DFT results

clean (100) surface of TiN, reaction MoCl5 → MoCl4* + Cl* at a full inhibitor layer of imidazole (bound by imidazole → C3H3N2* + ½ H2; 3.9 per nm²), slab cell with a surface area of 1.78 nm² by r2SCAN+rVV10 (remark: not checked against measurements; other bonds change too) -> E(adsorbed products) − E(separated reactants) -2.28 eV
Cu2O(100) model of the Cu native oxide, with 5.6 bridging OH sites per nm², reaction O-H* + MoO2(acac)2 → O-MoO2(acac)* + Hacac (MoO2(acac)2 = bis(acetylacetonato)dioxomolybdenum), in-plane cell area 1.43 nm², pressure of the gas 10 Pa by transition-state theory on optB88-vdW//r2SCAN+rVV10 (remark: r2SCAN+rVV10 missed its lab check on sticking probabilities; a lower path may exist; crowded by its periodic images; the saddle covers only part of the step) -> Arrhenius activation energy at 250 °C, relative to the adsorbed state 0.54 eV, log10 k_fwd (k_fwd in s⁻¹, adsorbed reactant) at 250 °C 7.7, log10 of the reactive sticking probability at 250 °C -0.1
hydroxylated monoclinic HfO2(-111) slab with a terminal OH density of 2.3 nm⁻² and a bridging OH density of 2.3 nm⁻², reaction [C6H6N]* + Hf(NMe2)4 → NMe2* + [C6H6N]Hf(NMe2)3 (Hf(NMe2)4 = tetrakis(dimethylamido)hafnium) at a full inhibitor layer of aniline (bound by aniline + OH* → C6H6N* + H2O; 4.6 per nm²), slab cell with a surface area of 1.31 nm² by r2SCAN+rVV10 (remark: not checked against measurements; from a constrained structure, not a true saddle) -> TS energy relative to separated reactants 6.91 eV, reaction barrier from the adsorbed state 7.55 eV
Co native oxide surface model: wurtzite CoO(0001), 5.7 OH/nm², all bridging, reaction C6H11O* + H* → C6H12O at a full inhibitor layer of 3-hexyne (bound by hexyne + H* → C6H11*; 2.8 per nm²), slab cell with a surface area of 1.40 nm² by transition-state theory on rev-vdW-DF2//r2SCAN+rVV10 (remark: r2SCAN+rVV10 missed its lab check on layers' densities and losses; the saddle may be that of another motion; this method nearly closes the oxide's gap) -> kB T² d ln k_fwd/dT at 250 °C 1.49 eV, decadic logarithm of the rate constant for the forward step in s⁻¹ at 250 °C -0.7, log10 of the reverse rate constant in s⁻¹ at 250 °C 11.3
amorphous MoO3 surface bearing 4.1 OH groups per square nanometer, a model of the native oxide on Mo metal, bis(ethylcyclopentadienyl)ruthenium adsorbed on a full inhibitor layer of butanethiol (bound by BuSH + OH* → C4H9S* + H2O; 4.1 per nm²), less one molecule per cell,, slab cell with a surface area of 1.46 nm² by transition-state theory on r2SCAN+rVV10 (remark: not checked against measurements; one patch of a glass that a learned potential made; with estimated vibrations) -> Arrhenius activation energy of molecular desorption at 250 °C 0.88 eV, log10 of the pre-exponential factor for molecular desorption in s⁻¹ at 250 °C 18.2, log10 of the rate coefficient for molecular desorption in s⁻¹ at 150 °C 7.7, log10 of the rate coefficient for molecular desorption in s⁻¹ at 250 °C 9.8, log10 of the rate coefficient for molecular desorption in s⁻¹ at 350 °C 11.1
bare molybdenum(110), reaction AlCl3 → AlCl3* (between the inhibitors) at a full inhibitor layer of butanethiol (bound by BuSH → C4H9S* + ½ H2; 5.9 per nm²), less one molecule per cell,, slab cell with a surface area of 1.54 nm² by r2SCAN+rVV10 (remark: not checked against measurements) -> E(adsorbed products) − E(separated reactants) -2.11 eV
bare copper(111), reaction Ru(tmm)(CO)3 → Ru(tmm)(CO)2* + CO* (Ru(tmm)(CO)3 = tricarbonyl(trimethylenemethane)ruthenium) at a full inhibitor layer of imidazole (bound by imidazole → C3H3N2* + ½ H2; 6.1 per nm²), in-plane cell area 1.48 nm², pressure of the gas 10 Pa by transition-state theory on optB88-vdW//r2SCAN+rVV10 (remark: not checked against measurements; a higher saddle may lie on the way; a product has no bond to the surface, and might desorb; a surface atom is drawn up, over an unknown barrier; from a constrained structure, not a true saddle; the product can fall back, so it assumes a further step that takes 1 s; with estimated vibrations) -> log10 of the site-normalized net reaction rate in s⁻¹ at 150 °C, with competing channels neglected -25.6, log10 of the site-normalized net reaction rate in s⁻¹ at 250 °C, with competing channels neglected -23.2, log10 of the site-normalized net reaction rate in s⁻¹ at 350 °C, with competing channels neglected -21.6
NH2- and H-passivated Si(100)-(2×1) with one of each on every dimer and the NH2 groups lined up on a single side of the row, HfCl4 adsorbed on a full inhibitor layer of butanethiol (bound by BuSH + NH2* → C4H9S* + NH3; 3.4 per nm²), slab cell with a surface area of 1.18 nm² by transition-state theory on rev-vdW-DF2//r2SCAN+rVV10 (remark: not checked against measurements; with estimated vibrations) -> Arrhenius activation energy of molecular desorption at 250 °C 0.71 eV, log10 of the rate coefficient for molecular desorption in s⁻¹ at 150 °C 8.5, log10 of the rate coefficient for molecular desorption in s⁻¹ at 250 °C 10.2, log10 of the rate coefficient for molecular desorption in s⁻¹ at 350 °C 11.2
F-terminated amorphous Al2O3 (7.2 F nm⁻²), reaction Hf(NEtMe)4 → Hf(NEtMe)3* + NEtMe* (Hf(NEtMe)4 = tetrakis(ethylmethylamido)hafnium), slab cell with a surface area of 2.22 nm² by ωB97M-V//r2SCAN+rVV10 (remark: r2SCAN+rVV10 missed its lab check on barriers; one patch of a glass that a learned potential made; the slab has a lower form) -> TS energy relative to separated reactants -2.46 eV
bare tungsten(110), reaction MoCl5 → MoCl4* + Cl* at a full inhibitor layer of phenylphosphonic acid (bound by PhPO3H2 → PC6H6O3* + ½ H2; 2.0 per nm²), in-plane cell area 1.48 nm², pressure of the gas 10 Pa by transition-state theory on optB88-vdW//r2SCAN+rVV10 (remark: not checked against measurements; from a constrained structure, not a true saddle; the adsorbed precursor is ionized, so this holds only at about one per cell; with estimated vibrations) -> log10 k_fwd (k_fwd in s⁻¹, adsorbed reactant) at 400 °C -10.5
bare Ru(0001), RuO4 adsorbed on a full inhibitor layer of diethyl sulfide (bound by Et2S → C2H5S* + C2H5*; 2.5 per nm²), less one molecule per cell,, 1.57 nm² cell by transition-state theory on optB88-vdW//r2SCAN+rVV10 (remark: not checked against measurements; a structure isn't fully relaxed; with estimated vibrations) -> Arrhenius activation energy of molecular desorption at 250 °C 4.22 eV, log10 of the rate coefficient for molecular desorption in s⁻¹ at 150 °C -32.6, log10 of the rate coefficient for molecular desorption in s⁻¹ at 250 °C -23.0, log10 of the rate coefficient for molecular desorption in s⁻¹ at 350 °C -16.5
Ru(chd)(CO)3-dosed a-Ta2O5, 4.7 OH/nm², i.e. Ru(chd)(CO)3 → Ru(chd)(CO)2* + CO, reaction Ru(chd)(CO)2* + H2 → Ru(chd)(CO)2(H2) (which leaves the surface), in-plane cell area 1.27 nm², pressure of the gas 10 Pa by transition-state theory on ωB97M-V//r2SCAN+rVV10 (remark: not checked against measurements; one patch of a glass that a learned potential made; the precursor's own reaction is doubtful; the saddle may be that of another motion; the slab has a lower form) -> log10 of the site-normalized net reaction rate in s⁻¹ at 150 °C, with competing channels neglected -2.2, log10 of the site-normalized net reaction rate in s⁻¹ at 250 °C, with competing channels neglected -0.9, log10 of the site-normalized net reaction rate in s⁻¹ at 350 °C, with competing channels neglected 0.0, log10 of the site-normalized net reaction rate in s⁻¹ at 450 °C, with competing channels neglected 0.6
non-crystalline SiO2 with 4.1 surface OH groups per square nanometer, reaction O-[C6H15Si]* + Ru(EtCp)2 → O-Ru(EtCp)* + [C6H15Si]EtCp (Ru(EtCp)2 = bis(ethylcyclopentadienyl)ruthenium) at a full inhibitor layer of (tert-butyl)(dimethylamino)dimethylsilane (bound by SiMe2(tBu)(NMe2) + H* → SiC6H15* + C2H7N; 2.1 per nm²), less one molecule per cell,, slab cell with a surface area of 1.45 nm² by ωB97M-V//r2SCAN+rVV10 (remark: not checked against measurements; from a constrained structure, not a true saddle; one patch of a glass that a learned potential made; the slab has a lower form) -> TS energy relative to separated reactants 4.13 eV, reaction barrier from the adsorbed state 5.19 eV
OH/H-terminated Si0.5Ge0.5(100) (Si-OH and Ge-H on every dimer, alternating from side to side along the row), bis(ethylcyclopentadienyl)ruthenium adsorbed, in-plane cell area 1.22 nm², pressure of the gas 10 Pa by transition-state theory on HSE06-D3(BJ)//r2SCAN+rVV10 (remark: not checked against measurements; one random arrangement of the alloy) -> log10(θ) at adsorption-desorption equilibrium for the intact molecule, 250 °C, reactions ignored -4.1
clean C54-TiSi2(001), reaction C5H13O2Si* + H2O → C5H14O3Si + H* at a full inhibitor layer of trimethoxy(propyl)silane (bound by Si(nPr)(OMe)3 → SiC5H13O2* + CH3O*; 1.3 per nm²), in-plane cell area 1.57 nm², pressure of the gas 10 Pa by transition-state theory on rev-vdW-DF2//r2SCAN+rVV10 (remark: r2SCAN+rVV10 missed its lab check on layers' densities and losses; a higher saddle may lie on the way; other bonds change too; the slab has a lower form; with estimated vibrations) -> log10 k_fwd (k_fwd in s⁻¹, adsorbed reactant) at 250 °C 5.6
wurtzite ZnO(0001) surface hydroxylated with 5.6 OH/nm² at bridging sites, MoOCl4 adsorbed, slab cell with a surface area of 1.08 nm² by optB88-vdW//r2SCAN+rVV10 (remark: not checked against measurements; a lower, reacted state exists; includes a rearrangement of the surface; the polar slab has an unscreened field) -> molecular adsorption energy, E(surface + molecule) − E(surface) − E(molecule) -3.34 eV
OH-terminated a-WO3 (4.1 OH/nm²) as a model for tungsten native oxide, H2 adsorbed on a full inhibitor layer of trimethoxy(propyl)silane (bound by Si(nPr)(OMe)3 + H* → SiC5H13O2* + CH4O; 2.0 per nm²), slab cell with a surface area of 1.46 nm² by HSE06-D3(BJ)//r2SCAN+rVV10 (remark: r2SCAN+rVV10 missed its lab check on layers' densities and losses; one patch of a glass that a learned potential made) -> molecular adsorption energy, E(surface + molecule) − E(surface) − E(molecule) -0.07 eV
bare cobalt(0001), trimethoxy(propyl)silane adsorbed, in-plane cell area 1.47 nm², pressure of the gas 10 Pa by transition-state theory on rev-vdW-DF2//r2SCAN+rVV10 (remark: this method missed its lab check on desorption) -> log10(θ) at adsorption-desorption equilibrium for the intact molecule, 250 °C, reactions ignored -5.2
amorphous Si3N4 with 4.3 NH2 and 4.3 NH per nm², reaction C8H18O3P* + H2O → OctPO3H2 + OH* at a full inhibitor layer of octylphosphonic acid (bound by OctPO3H2 + NH2* → PC8H18O3* + NH3; 4.3 per nm²), 1.16 nm² cell, gas at 10 Pa by transition-state theory on rev-vdW-DF2//r2SCAN+rVV10 (remark: r2SCAN+rVV10 missed its lab check on layers' densities and losses; its edge-sharing tetrahedra may be unusually reactive; one patch of a glass that a learned potential made; the slab has a lower form) -> log10 of the site-normalized net reaction rate in s⁻¹ at 150 °C, with competing channels neglected -11.7, log10 of the site-normalized net reaction rate in s⁻¹ at 250 °C, with competing channels neglected -8.2, log10 of the site-normalized net reaction rate in s⁻¹ at 350 °C, with competing channels neglected -6.6, log10 of the site-normalized net reaction rate in s⁻¹ at 450 °C, with competing channels neglected -5.5
bare cubic TaN(100), distorted, reaction MoCl5 → MoCl4* + Cl* at a full inhibitor layer of butylphosphonic acid (bound by BuPO3H2 → PC4H10O3* + ½ H2; 5.2 per nm²), less one molecule per cell,, 1.54 nm² cell, gas at 10 Pa by transition-state theory on optB88-vdW//r2SCAN+rVV10 (remark: not checked against measurements; each molecule is taken to wait as the bound ion; from a constrained structure, not a true saddle; the ideal slab's distortion is peculiar to this cell; the reference layer relaxed to a lower form; the top may be a constrained point on the way into the layer; with estimated vibrations) -> log10 of the reverse rate constant in s⁻¹ at 400 °C 4.4
bare rhodium(111), MoCl5 adsorbed on a full inhibitor layer of (dimethylamino)trimethylsilane (bound by SiMe3(NMe2) → SiC5H14N* + ½ H2; 2.0 per nm²), less one molecule per cell,, in-plane cell area 0.99 nm², pressure of the gas 10 Pa by transition-state theory on r2SCAN+rVV10 (remark: not checked against measurements; r2SCAN+rVV10's magnetism here may be an artefact; with estimated vibrations) -> log10(θ) at adsorption-desorption equilibrium for the intact molecule, 400 °C, reactions ignored 0.0
clean (110) surface of RuO2, tetrakis(dimethylamido)hafnium adsorbed, slab cell with a surface area of 1.18 nm² by rev-vdW-DF2//r2SCAN+rVV10 (remark: this method missed its lab check on desorption; its electronic state is in doubt; r2SCAN+rVV10's magnetism here may be an artefact) -> molecular adsorption energy, E(surface + molecule) − E(surface) − E(molecule) -4.06 eV
bare iridium(111), HfCl4 adsorbed on a full inhibitor layer of aniline (bound by aniline → aniline*; 1.3 per nm²), slab cell with a surface area of 1.59 nm² by optB88-vdW//r2SCAN+rVV10 (remark: not checked against measurements) -> molecular adsorption energy, E(surface + molecule) − E(surface) − E(molecule) -2.51 eV